technetium-doped 2H-MoTe2 (P63/mmc) at a doping level of 5.4×10²⁰ atoms/cm³ (4.17% Mo-site substitution), bulk, supercell with neutral dopants, fixed undoped r2SCAN+rVV10 lattice, Wyckoff site symmetry mm2, spin-orbit coupling omitted | TASK on r²SCAN+rVV10 geometries (remark: not checked against measurements; another form is close in energy, and other methods may prefer it) | calculated average energy above E_v of the dopant-induced gap band in the majority-spin channel: 0.54 eV | calculated in-gap impurity band minimum above the VBM (majority spin): 0.41 eV | calculated height of the majority-spin in-gap dopant band top above the VB edge: 0.60 eV | occupancy of the majority-spin in-gap impurity band: 100 % | Tc contribution to the majority-spin impurity band in the band gap: 24 % | weight of the majority-spin in-gap impurity band on the neighbors of Tc: 13 %
heavily doped GaP (F-43m) with 3.12% substitution of P by O ([O] = 7.7×10²⁰ cm⁻³), neutral dopants in a periodic supercell, undoped r2SCAN lattice parameters, without SOC | TASK on r²SCAN geometries (remark: not checked against measurements) | calculated average energy above E_v of the dopant-induced gap band in the majority-spin channel: 1.51 eV | calculated in-gap impurity band minimum above the VBM (majority spin): 1.07 eV | calculated height of the majority-spin in-gap dopant band top above the VB edge: 1.63 eV | occupancy of the majority-spin in-gap impurity band: 93 % | O contribution to the majority-spin impurity band in the band gap: 9 % | weight of the majority-spin in-gap impurity band on the neighbors of O: 38 %